Computed values

AlNi3 (#221), interstitial F diffusion
functional: DFT-r2SCAN
remark: not checked against measurements; run without spin, though r2SCAN would give the crystal moments
activation barrier for 3D migration neglecting zero-point vibrational energy: 0.50 eV
ZPE-corrected migration barrier for 3D diffusion: 0.46 eV

an isolated pair of neutral Ge and Rb atoms, lowest electronic state found, spin-unrestricted
functional: scalar-relativistic r2SCAN
expectation value of S² at a separation of 0.7 Å: 3.77
expectation value of S² at a separation of 0.8 Å: 0.76
expectation value of S² at a separation of 0.9 Å: 0.76
expectation value of S² at a separation of 1 Å: 0.76
expectation value of S² at a separation of 1.1 Å: 0.76
expectation value of S² at a separation of 1.2 Å: 0.76

a-In2O3, O atom (bonded to 3 In; 2.82 Å from the defect) at an O vacancy (charge 0; the missing O was bonded to 3 In; nearest metals In at 1.5 Å, In at 2.0 Å, In at 2.3 Å, In at 3.4 Å and In at 3.6 Å)
functional: DFT-r2SCAN
remark: such values missed their lab check; a learned potential made the glass; it may ionize in a larger cell
¹⁷O NMR quadrupolar coupling parameter C_Q: 4.38 MHz
electric-field-gradient (EFG) asymmetry η: 0.81

pair of neutral Al and Bi atoms in vacuum, lowest-energy state found, with respect to the isolated atoms
functional: scalar-relativistic MP2
remark: not checked against measurements; lacks spin-orbit coupling, which matters here
pair interaction energy at an interatomic distance of 1 Å: 137.8 eV
pair interaction energy at an interatomic distance of 1.1 Å: 89.18 eV
pair interaction energy at an interatomic distance of 1.2 Å: 58.84 eV
pair interaction energy at an interatomic distance of 1.3 Å: 39.30 eV
pair interaction energy at an interatomic distance of 1.4 Å: 26.31 eV
pair interaction energy at an interatomic distance of 1.5 Å: 17.44 eV

aqueous Si(NH2)3-NHSi(CH3)3 + HF + H3O⁺ reaction (Si–N cleavage, SiCN cluster model), associative mechanism, 3 additional explicit waters, preformed etchant complex at 1 mol/L
functional: LC-ωPBE-D3(BJ)/SMD//B3LYP-D4
remark: this method missed its lab check
Gibbs free energy of the reactant complex relative to the separated reactants at 25 °C: -56.1 kJ/mol
ΔG‡(TS1) vs. separated reactants (Si–F formation, 25 °C): -31.3 kJ/mol
relative free energy ΔG of the adduct IM1 at 25 °C (separated reactants taken as zero): -120.3 kJ/mol
Gibbs free energy of TS2 (Si–O bond formation) relative to the separated reactants at 25 °C: -64.0 kJ/mol
G(INT2, adduct) − G(separated reactants) at 25 °C: -92.0 kJ/mol
Gibbs energy ΔG of transition state 3 (involving 2 hydrogen transfers) at 25 °C referenced to the reactants at infinite separation: -82.3 kJ/mol

monoclinic HfO2 (#14), As replacing Hf, charge 0, spin 1/2, about C1 symmetry, nucleus: O with 1 As at 1.79 Å and 2 Hf at 2.13 to 2.18 Å, 1.79 Å from the atom with the most spin
functional: DFT-HSE06
remark: this charge is never the stable one
smallest-magnitude principal value of the ¹⁷O hyperfine tensor: -12.0 MHz
¹⁷O principal hyperfine coupling constant (middle by magnitude): -12.2 MHz
¹⁷O principal hyperfine coupling constant (largest in magnitude): -60.2 MHz
core contribution to the ¹⁷O Fermi contact term: 12.7 MHz

neutral Sb atom interacting with a second neutral Sb atom in vacuum, lowest state found, head-on (180° c.m. scattering), c.m. energies
functional: scalar-relativistic Hartree-Fock
remark: not checked against measurements
minimum internuclear distance at a collision energy of 1000 eV: 0.740 Å
minimum internuclear distance at a collision energy of 3000 eV: 0.532 Å

α-cristobalite SiO2(101) surface with 4.9 single silanol groups per nm², band of the bend of OH bonded to Si (mixed with the Si-O stretch of OH bonded to Si; the 2nd highest in wavenumber of 3 such; 4 modes per cell) at the reacting site after the step Hf-O-H* + ZrCl4 → Hf-O-ZrCl3* + HCl (earlier: HfCl4 binds at O-H and loses Cl as HCl, then H2O replaces the grafted group's Cl with OH, releasing HCl (three times)), 1.6 nm² surface cell
functional: DFT-PBEsol
remark: not checked against measurements; the product may have lower forms; rough, from few k-points
infrared intensity per cell, sum of the two in-plane polarizations: 350 km/mol

amorphous Al2O3 surface bearing 7.2 OH groups per nm², reaction Mo(CO)6 → Mo(CO)5* + CO at a full inhibitor layer of 1-octanethiol (bound by OctSH + OH* → C8H17S* + H2O; 4.5 per nm²), 10 Pa gas pressure, 1.11 nm² cell
functional: transition-state theory on ωB97M-V//r2SCAN+rVV10
remark: not checked against measurements; from a constrained structure, not a true saddle; one patch of a glass that a learned potential made; the slab has a lower form; with estimated vibrations
log10(k/s⁻¹) from the adsorbed state at 250 °C: -32.6

amorphous InGaZnO4 of low density (5.53 g/cm³), Zn atom (bonded to 4 O at 1.93 to 2.00 Å), defect-free, quenched sample 1
functional: LAK on r2SCAN geometries
remark: such values missed their lab check; a learned potential made the glass
⁶⁷Zn NMR quadrupolar coupling parameter C_Q: -15.9 MHz

gas-phase bond cleavage in CF3CH2I⁻ yielding CF3CH2 + I⁻, parent molecule: 1,1,1-trifluoro-2-iodoethane
functional: ωB97M-V//ωB97X-D3(BJ)
remark: not checked against measurements
energy change on dissociation at 0 K: 0.43 eV

bare Cu(111), surface Cu atom (bonded to H and 9 Cu, and to Si of the adsorbate; 0.1 Å above the adsorbate-free surface's top heavy atom; one of 2 alike) beside intact adsorbed SiH3Me, coverage 1.14 per nm²
functional: r2SCAN on r2SCAN+rVV10 geometries
ground-state Bader charge of Cu: -0.01 e
Bader charge on core-ionised Cu, counting the hole's positive charge: 0.50 e